Formula, System, Method, Remark, System potential energy measured from that of the unperturbed target and the free projectile [eV]
Si(100)-(2×1):F with one F per dimer Si atom, "one impact of a neutral 25 eV Kr atom, normal incidence, aimed 0.1 Å from the highest Si atom, on a line passing 0.59 Å from an F 1.5 Å above the top and 0.10 Å from an Si at the top, slab at 0 K, at the moment of greatest force on the projectile", PBEsol on r²SCAN geometries, "not checked against measurements; one trajectory, not a mean", 5.35
rearranged amorphous Si3N4 with F and NH, "one impact of a neutral 25 eV H atom, incident at 0° to the surface normal, trajectory 1.77 Å from H (height 0.7 Å above the top) and 1.30 Å from a top-level N, 0 K slab, snapshot at peak projectile force", DFT-r2SCAN, "not checked against measurements; one trajectory, not a mean; a learned potential made the glass", 15.58